TaMoCo6 (P-6m2), on the lattice of TaMoRh6 by PBEsol → electronic density of states near the Fermi level (within about 0.2 eV) 1.004 states/eV per atom, spin polarization near EF -49.59 %, maximum local spin moment 0.685 Bohr magnetons
Zr3SiSe (Cmcm), +2.4% biaxial strain in the (001) plane by vdW-DF3-opt1 → electronic density of states near the Fermi level (within about 0.2 eV) 0.719 states/eV per atom, E_strained − E_unstrained 10.64 meV atom⁻¹, half-trace of the in-plane stress tensor (compression negative) 3.016 GPa
Sr2ZnO3 (Pnma) by MACE-MPA-0+D3(BJ) (machine-learned potential) (remark: without LO-TO splitting) → highest Γ-point phonon frequency 491 cm⁻¹
AuRhTe2 (R-3m) by MACE-MPA-0 (machine-learned potential) → ΔEf -0.29 eV per atom
Hf2RhAu3 (P4mm), +1% uniaxial strain along [110] by r2SCAN → average volume per atom 17.9 Å3/atom
Cs2Sn2Br2Cl3I (Amm2) by r2SCAN → theoretical energy band gap 1.31 eV
NbTi3Sb2P2 (P3m1), +3% uniaxial strain along [0001], other dimensions held by PBEsol (remark: without LO-TO splitting) → highest Γ-point phonon frequency 416 cm⁻¹
Cs2La2SSe3 (P3m1), -0.75% biaxial strain in the (0001) plane by PET-MAD-S 1.6 (machine-learned potential) → average volume per atom 34.7 Å3/atom
Co2Ga2Ge (P-3m1) by HSE06 (remark: without LO-TO splitting) → highest Γ-point phonon frequency 280 cm⁻¹
SnSi7 (P-4m2), +1% biaxial strain in the (001) plane by PBEsol on HSE06 bands+SOC (remark: doubtful) → electron mobility averaged over all directions at 300 K 810.3 cm² V⁻¹ s⁻¹, mean μe in the strained plane at 300 K 1173 cm² V⁻¹ s⁻¹, electron mobility μe normal to the strain plane at 300 K 85.74 cm² V⁻¹ s⁻¹, one-third of the trace of the hole mobility tensor at 300 K 1731 cm² V⁻¹ s⁻¹, 300 K average hole mobility in the plane of the applied strain 1849 cm² V⁻¹ s⁻¹, mobility of holes along the normal to the strained plane at T = 300 K 1495 cm² V⁻¹ s⁻¹
wurtsalt ZnZrN2, at 5 GPa by PBEsol → theoretical energy band gap 2.07 eV
BaLaSn2Ge2 (P-3m1) by PET-OMat-S (machine-learned potential) → ΔEf -0.58 eV per atom
Ti5Pt (Cmmm) by r2SCAN → B0 140 GPa
Mg2SnSiN4 (I-42m), at 15 GPa by HSE06 → theoretical lowest direct bandgap 3.781 eV
InBPSb (R3m) by r2SCAN → ρ 5.357 g/cm3, mean NN distance 2.278 Å, unit cell dimension a 3.520 Å, c-axis length 48.25 Å, B-site bond length averaged over the 4 nearest neighbours 2.148 Å
Ag2Ga2S3Te (C2), +1.5% biaxial strain in the (001) plane by r2SCAN (remark: without LO-TO splitting) → highest Γ-point phonon frequency 333 cm⁻¹